Calculated properties

We ran r2SCAN on Na3Ce3TiS8 (space group R-3m) and found that its Ce 4f PDOS per atom integrated over occupied states is 1.2 and its centroid of the occupied Ce 4f PDOS (EF = 0) is -0.38 eV.
We ran G0W0 from HSE06 on chalcopyrite AgGaSe2 (space group I-42d) (using the r²SCAN-relaxed structure) and found that its calculated Eg (direct) is 1.89 eV. Measurements on it find a band gap of 1.8 eV.
We ran r2SCAN on Pt1 Rh2 W1 (space group Ama2) and found that its Vzz(Pt) is 2.47 ×10²¹ V/m² and its (Vxx − Vyy)/Vzz at the Pt site is 0.76.
When a hydrogen interstitial defect (H(i)) in Ag1 Sc1 Se2 (space group P-3m1) is calculated with HSE06, the trap level Et − Ev (+/-) is 0.79 eV and the trap depth Ec − Et (+/-) is 0.73 eV.
When a monoclinic BiVO4(010)/TiS3(001) stack is calculated with r2SCAN+rVV10 with HSE06 band edges (remark: this method missed its lab check), the CBM of BiVO4 relative to TiS3 is 0.10 eV.
We ran r2SCAN+rVV10 with HSE06 band edges on Pnma LaLuO3(001) on Fm-3m PbS(110) (remark: this method missed its lab check) and found that its CBM of LaLuO3 relative to PbS is 4.20 eV.
When amorphous Al0.8Si0.2O0.97N0.42/GaN is calculated with r2SCAN (remark: a learned potential made the glass), the gate insulator density ρ_ins is 2.935 g/cm^3 and the high-frequency dielectric constant of the insulator is 3.067.
We ran r2SCAN on Co3CuAl4 (space group P4/mmm) and found that its position of the lowest plasmon resonance is 18.78 eV.
We ran r2SCAN on the 193Ir Mössbauer spectrum of BaLa2IrO6(O2) (space group P2/m) and found that its Ir quadrupole splitting is 0.94 mm/s, its Vzz(Ir) is 6.07 ×10²¹ V/m² and its (Vxx − Vyy)/Vzz at the Ir site is 0.10.
We ran GW (G0W0 from r2SCAN) on Sr2CuO2Cl (space group R-3m) and found that its calculated E_gap is 4.61 eV.
We ran r2SCAN+rVV10 and r2SCAN on As12 Sn3 Sr14 (space group R3) and found that its electron polaron mass is 1.7 mₑ.
When an oxygen self-interstitial (O(i)) in α-Bi2O2(SeO3) (space group Aem2) (growth conditions giving the lowest defect formation energy) is calculated with r2SCAN+rVV10 with HSE06 band edges (remark: further charges may be stable), the formation energy with the Fermi level at midgap is 0.63 eV.
We ran r2SCAN + spin-orbit coupling on Al2 Cu1 Fe1 (space group Fm-3m) and found that its magnetocrystalline anisotropy energy per unit volume is 0.54 MJ/m³ and its anisotropy energy E_ani is 0.17 meV per magnetic atom.
We ran r2SCAN on Au2 Sc2 Zr1 (space group P4/mbm) and found that its Vzz(Au) is 34.8 ×10²¹ V/m², its (Vxx − Vyy)/Vzz at the Au site is 0.18, its modulus of the gold nuclear quadrupole coupling e²Qq/h is 460 MHz and its frequency of the uppermost Au NQR line is 231 MHz.
We ran r2SCAN + spin-orbit coupling on Mn2CoPt9 (space group P4/mmm) and found that its orbital moment per Mn atom (M ∥ c) is 0.022 μ_B, its orbital moment per Co atom (M ∥ c) is 0.064 μ_B, its manganese orbital moment m_orb for S ∥ a is 0.025 μ_B and its cobalt orbital moment m_orb for S ∥ a is 0.072 μ_B.
When Rb (space group Im-3m) is calculated with PBEsol, Reuss's bound at 300 K, on the crystal relaxed again in that, the bulk modulus B is 2 GPa. In the lab, Rb (Im-3m) shows a bulk modulus of 2.5 GPa (bcc).
When an aluminum self-interstitial (Al(i)) in Al1 Ga1 N2 (space group Pmc21) is calculated with r2SCAN with HSE06 band edges, the trap level Et − Ev (3+/+) is 2.56 eV and the trap depth Ec − Et (3+/+) is 1.81 eV.
We ran HSE06 + spin-orbit coupling on electron carriers in Cu(C4H4N2)(SCN) (space group P21) (remark: The electrons are so heavy that they may hop rather than move in bands, which the calculation assumes) and found that its (S²σ/τ)_max at room temperature is 6.4 ×10¹⁰ W/(m K² s), its (S²σ/τ)_max at T = 600 K is 6.0 ×10¹⁰ W/(m K² s) and its (S²σ/τ)_max at T = 900 K is 4.8 ×10¹⁰ W/(m K² s).
When Fe1 Hf1 Sn1 (space group P-62m) is calculated with r2SCAN + spin-orbit coupling, the orbital moment per Hf atom (M ∥ c) is -0.011 μ_B and the orbital magnetic moment of hafnium with spins along [120] is -0.005 μ_B.
When Al8 Fe4 Th1 (space group I4/mmm) is calculated with r2SCAN + spin-orbit coupling, the orbital moment per Fe atom (M ∥ c) is 0.076 μ_B and the iron orbital moment m_orb for S ∥ a is 0.058 μ_B.
When amorphous Al0.8Y0.2O1.5/GaN is calculated with r2SCAN (remark: a learned potential made the glass), the gate insulator density ρ_ins is 3.554 g/cm^3 and the high-frequency dielectric constant of the insulator is 2.969.
We ran r2SCAN shifted to the HSE06 gap on Rb4CmF10 (space group P-1) and found that its n(0) is 1.68, its high-frequency dielectric constant is 2.84, its refractive index n (λ = 589 nm) is 1.63, its long-wavelength birefringence is 0.114, its birefringence at 589 nm is 0.636 and its lowest photon energy with direct absorption coefficient α_dir ≥ 1 μm⁻¹ is 1.24 eV.
When CsTmZnTe3 (space group Cmcm) (on the r2SCAN+rVV10 structure) is calculated with G0W0 and the Wannier-Mott model, for the lowest exciton, which may be dark or indirect (remark: with the binding by the Wannier–Mott model; 4f levels left out), the calculated optical band gap is 2.63 eV.
We ran r2SCAN on Sr2IrSi2 (space group C2/m) and found that its Vzz(Ir) is -9.20 ×10²¹ V/m², its (Vxx − Vyy)/Vzz at the Ir site is 0.86, its modulus of the iridium nuclear quadrupole coupling e²Qq/h is 182 MHz and its frequency of the uppermost Ir NQR line is 101 MHz.
We ran r2SCAN on Au1 Be3 Rh2 (space group P4/mmm) and found that its Vzz(Au) is -21.3 ×10²¹ V/m², its (Vxx − Vyy)/Vzz at the Au site is 0.00, its modulus of the gold nuclear quadrupole coupling e²Qq/h is 281 MHz and its frequency of the uppermost Au NQR line is 141 MHz.
When beta-CaB4O7 is calculated with r2SCAN, the ferroelectric switching barrier (upper bound) is 196 meV/atom, the polar double-well depth (upper bound) is 114 meV/atom, the upper limit on the intrinsic ferroelectric switching field Esw is 92.7 MV/cm and the energy difference ΔE (non-polar reference minus polar structure) is 114 meV/atom.
When Fe1 Ni1 Si1 V1 (space group F-43m) is calculated with r2SCAN + spin-orbit coupling, the Fe orbital moment for magnetization along the b axis is 0.022 μ_B, the iron orbital moment m_orb for S ∥ a is 0.020 μ_B and the nickel orbital moment m_orb for S ∥ a is 0.017 μ_B.
When Co1 Ni1 Sn1 Ti1 (space group F-43m) is calculated with r2SCAN + spin-orbit coupling, the orbital magnetic moment of titanium with spins along [1 −1 1] is 0.013 μ_B.
When Ag1 In3 Ti12 (space group P4/mmm) is calculated with r2SCAN + spin-orbit coupling, the magnetocrystalline anisotropy energy per unit volume is -0.13 MJ/m³, the anisotropy energy E_ani is -0.020 meV per magnetic atom and the spin magnetization is 0.69 T.
When the interface of InxAl1−xP (x = 0.4375) with In0.25Ga0.75As0.125P0.875, coherently strained to (001)-oriented GaAs is calculated with HSE06 + spin-orbit coupling, the CBM of In0.25Ga0.75As0.125P0.875 relative to In0.4375Al0.5625P is 0.077 eV.
When C17H8F3N5 (space group P-1) is calculated with r2SCAN+rVV10 shifted to the HSE06 gap, the refractive index n (λ = 589 nm) is 1.26.
When Ca3 Ge2 P4 (space group P21/c) is calculated with HSE06 + spin-orbit coupling, the intrinsic σ/τ along the most conductive axis at 600 K is 1.3e-05 ×10¹⁸ per Ω m s, the undoped electrical conductivity over relaxation time along the second principal axis at 600 K is 8.7e-06 ×10¹⁸ per Ω m s and the relaxation-time-normalized conductivity at 600 K (undoped, third-highest principal value) is 7.4e-06 ×10¹⁸ per Ω m s.